Formula & Space group & Method & Mean density of states in a window of roughly ±0.4 eV centred on E_F [states/eV per atom] \\
\hline
BaCaSnSb2 & C2, no. 5 & hybrid DFT (HSE06) & 0.303 \\